Calculated properties

LDA predicts that α-NaFeO2-type KBiS$_{2}$ (constrained to the TlBiS$_{2}$ lattice) (remark: doubtful) has a m$_{h}$* (harmonic average over directions) of 1.648 mₑ.
optB86b-vdW gives 2H-SnS$_{2}$ ((0001)-plane biaxial strain: +2%, cell clamped out of plane) a m$_{h}$* (harmonic average over directions) of 0.460 mₑ, a strain energy per atom of 8.132 meV per atom and an average of the two in-plane principal stresses (tension taken as positive) of 2.841 GPa.
r2SCAN predicts that rock-salt NaCl has a m$_{h}$* (harmonic average over directions) of 1.328 mₑ.
LDA predicts that antifluorite Li$_{2}$Se ((001)-plane biaxial strain: +1.5%, cell clamped out of plane) has a m$_{h}$* (harmonic average over directions) of 0.550 mₑ, a strain energy per atom of 1.896 meV per atom and an average of the two in-plane principal stresses (tension taken as positive) of 1.343 GPa.
LDA gives zinc-blende BP a m$_{h}$* (harmonic average over directions) of 0.281 mₑ.
LDA gives Cs$_{3}$Br$_{2}$Cl [P$\bar{3}$m1] a m$_{h}$* (harmonic average over directions) of 0.974 mₑ, a Hill shear modulus of 12.42 GPa, a Young's modulus E in the Hill approximation of 31.44 GPa, an ω$_{max}$(Γ) of the simulation cell of 104.8 cm^-1, an enthalpy of mixing ΔH$_{mix}$ from the Pm$\bar{3}$m end members CsCl and CsBr of 7.078 meV per atom and a polycrystalline Poisson's ratio ν (Hill average) of 0.266.
PBEsol predicts that SnCdZnTe$_{3}$ [P3m1] has a m$_{h}$* (harmonic average over directions) of 0.391 mₑ.
PBE gives Na$_{4}$HCl$_{3}$ [Pm$\bar{3}$m] (remark: doubtful) a m$_{h}$* (harmonic average over directions) of 4.493 mₑ.
RPBE predicts that rhombohedral KNbO$_{3}$ (-1.5% biaxial strain parallel to (0001)) (remark: doubtful) has a m$_{h}$* (harmonic average over directions) of 1.813 mₑ.
PBEsol predicts that NaCl-type LiI (-1.5% biaxial strain parallel to (001)) (remark: doubtful) has a m$_{h}$* (harmonic average over directions) of 0.622 mₑ.
PBEsol+D3 gives ordered Ga$_{0.5}$Al$_{0.5}$N [P3m1] a m$_{h}$* (harmonic average over directions) of 0.678 mₑ.
TPSS gives fluorite CaF$_{2}$ (-1.5% biaxial strain parallel to (001)) a m$_{h}$* (harmonic average over directions) of 1.898 mₑ.
PBEsol predicts that beta-cristobalite SiO$_{2}$ [I$\bar{4}$2d] (remark: doubtful) has a m$_{h}$* (harmonic average over directions) of 3.131 mₑ.
PBE gives beta-Li3N [P63/mmc] a m$_{h}$* (harmonic average over directions) of 1.102 mₑ.
r2SCAN predicts that zinc-blende CdTe [F-43m] (at 4.5 GPa) has a m$_{h}$* (harmonic average over directions) of 0.217 mₑ. In the lab, CdTe (zincblende, F-43m) at ambient pressure shows a hole mass of 0.66 m_e (77 K).
LDA predicts that B1 CaO (+1.6% [111] uniaxial strain, lateral dimensions fixed) has a m$_{h}$* (harmonic average over directions) of 0.826 mₑ.
PBEsol gives PtS [P4$_{2}$/mmc] (uniaxially strained by -0.75% along [001]) (remark: doubtful) a m$_{h}$* (harmonic average over directions) of 0.334 mₑ.
r2SCAN gives rhombohedral GeTe (+1% biaxial strain parallel to (0001)) a m$_{h}$* (harmonic average over directions) of 0.199 mₑ, a strain energy per atom of 1.527 meV per atom and an average of the two in-plane principal stresses (tension taken as positive) of 0.928 GPa. In the lab, GeTe (R3m) shows a hole mass of 0.3 m_e (2e+20 carriers per cm³, density-of-states).
r2SCAN predicts that fluorite-type HgF$_{2}$ has a m$_{h}$* (harmonic average over directions) of 2.513 mₑ.
PBE+D3(BJ) gives 6H-SiC [P63mc] (-1.5% uniaxial strain along [0001]) a m$_{h}$* (harmonic average over directions) of 0.519 mₑ, a strain energy per atom of 4.335 meV per atom and an applied uniaxial stress (σ > 0 for tension) of -8.291 GPa. Measurements on unstrained SiC (6H, P63mc) find a hole mass of 1 m_e (single overall value).
r²SCAN+rVV10 predicts that ScInN2 [R3m] (at 5 GPa) has a m$_{h}$* (harmonic average over directions) of 0.934 mₑ.
TPSS predicts that GaBNP [P3m1] (+3.6% biaxial strain parallel to (0001)) (remark: doubtful: the gap is so narrow that the bands may be inverted) has a m$_{h}$* (harmonic average over directions) of 0.363 mₑ.
PBE+D3(BJ) gives CdH2O2 [P-3m1] a m$_{h}$* (harmonic average over directions) of 1.167 mₑ, a Hill shear modulus of 23.11 GPa, a Young's modulus E in the Hill approximation of 59.66 GPa, an elastic stiffness constant C$_{11}$ of 108.3 GPa and an elastic stiffness constant C$_{12}$ of 52.89 GPa.
PBE predicts that zinc-blende GaP [F$\bar{4}$3m] (P = 1 GPa) has a m$_{h}$* (harmonic average over directions) of 0.218 mₑ. Experimentally, GaP (zincblende, F-43m) at ambient pressure has a hole mass of 0.5 m_e (300 K).
PBEsol predicts that Ga$_{2}$AlP$_{2}$Sb [I$\bar{4}$m2] (constrained to the Ga$_{2}$AlP$_{2}$As lattice) has a m$_{h}$* (harmonic average over directions) of 0.198 mₑ.
mBJ gives cubic antiperovskite K$_{3}$AuO (remark: doubtful) a m$_{h}$* (harmonic average over directions) of 2.304 mₑ.
PBEsol predicts that Ag₂PtCl₆ [#225] has a m$_{h}$* (harmonic average over directions) of 1.587 mₑ.
PBEsol gives GaBP2 [R3m] (+1.5% uniaxial strain along [11-20]) (remark: doubtful: the gap is so narrow that the bands may be inverted) a m$_{h}$* (harmonic average over directions) of 0.262 mₑ.
PBE predicts that MgZnSe2 [P3m1] (-1% biaxial strain in the (0001) plane) has a m$_{h}$* (harmonic average over directions) of 0.347 mₑ.
SCAN gives InAl$_{2}$P$_{2}$As [I$\bar{4}$m2] (constrained to the GaAl$_{2}$P$_{2}$As lattice) a m$_{h}$* (harmonic average over directions) of 0.293 mₑ.
PBEsol predicts that BeZnS2 [P-4m2] (-1.2% uniaxial strain along [001]) has a m$_{h}$* (harmonic average over directions) of 0.429 mₑ, a Hill shear modulus of 46.56 GPa, a Young's modulus E in the Hill approximation of 119.1 GPa, an elastic stiffness constant C$_{11}$ of 158.0 GPa and an elastic stiffness constant C$_{12}$ of 38.30 GPa.
revPBE predicts that Sc2AlN3 [I4/mmm] (+4.5% uniaxial strain along [001], other dimensions held) has a m$_{h}$* (harmonic average over directions) of 0.337 mₑ, a strain energy per atom of 19.06 meV per atom and an applied uniaxial stress (σ > 0 for tension) of 11.47 GPa.